zinc-blende SiGe (space group F-43m), (110) surface, 11.8 Å film, hydrogen-capped; GGA-PBEsol; distance between the film's outermost nuclei other than H 9.734 Å; shortest distance between two atoms other than H 2.382 Å
rutile magnesium fluoride; r²SCAN+D4; mean electronic relative permittivity 1.953; long-wavelength refractive index (mean over directions) 1.397; birefringence (extraordinary less ordinary index) 0.013; vs measured: electronic permittivity = 1.91 (rutile), refractive index = 1.378 (at 1000 nm, Kodak Irtran 1), size of the birefringence = 0.012 (single crystal, green light, optically positive)
ordered Mg0.5Zn0.5Te (space group P3m1, no. 156), (11-20) face, 4.4 Å film; GGA-PBEsol; theoretical smallest direct gap 2.824 eV
Pt3PdSi4 (space group Pm), Zn substituting for Pt (site 2 of 3), 1 in 12; vdW-DF; density of states within about 0.4 eV of the Fermi level 0.271 states/eV per atom
LiAlO2 (space group P41212), (001) surface, 7.8 Å film; GGA-PBEsol; mean distance to the nearest neighbour 1.759 Å; distance between the film's outermost nuclei 6.431 Å; shortest distance between two atoms 1.670 Å
Sr2Pb2BiAs2Cl3 (space group Cm, no. 8); PET-MAD-S 1.6 (machine-learned potential); highest zone-centre vibration of the computed cell 206.1 cm⁻¹
PaPt3 (space group P63/mmc, no. 194), (0001) face, 7.5 Å film; r²SCAN; work function 4.19 eV
SnGeSTe (space group R3m, no. 160), (11-20) face, 6.2 Å film; GGA-PBEsol; electron affinity 4.17 eV
B20 manganese monosilicide, (001) face, 4.5 Å film; GGA-PBEsol; mean distance to the nearest neighbour 2.335 Å; distance between the film's outermost nuclei 2.990 Å; shortest distance between two atoms 2.304 Å
Cd3SeS2 (space group Cmc21), (110) surface, 6.3 Å film; r²SCAN; mean distance to the nearest neighbour 2.511 Å; distance between the film's outermost nuclei 4.699 Å; shortest distance between two atoms 2.466 Å
ordered In0.75Ga0.25Se, sheet; GGA-PBEsol; formation energy -0.48 eV/atom
α-cristobalite-like carbon dioxide, neutral lithium interstitial (Li_i), 24-atom cell; mBJ; net spin moment of the cell 1 μB; largest spin moment on one atom 0.346 μB